* a-SiO2 with a surface OH coverage of 4.1 per nm², reaction [CH3O3S]* + Hf(NMe2)4 → NMe2* + [CH3O3S]Hf(NMe2)3 (Hf(NMe2)4 = tetrakis(dimethylamido)hafnium) at a full inhibitor layer of methanesulfonic acid (bound by MeSO3H + OH* → CH3SO3* + H2O; 3.4 per nm²), A = 1.45 nm², P = 10 Pa: transition-state theory on rev-vdW-DF2//r2SCAN+rVV10 (remark: not checked against measurements; an unconfirmed saddle; one patch of a glass that a learned potential made; the slab has a lower form; with estimated vibrations) Arrhenius activation energy of the reaction from the adsorbed state (250 °C) 0.92 eV, log10 of the rate constant of the reaction from the adsorbed state in s⁻¹ (250 °C) 4.2, log10 of the reverse rate constant in s⁻¹ (250 °C) -1.5, log10 of the reaction probability per collision (250 °C) -11.8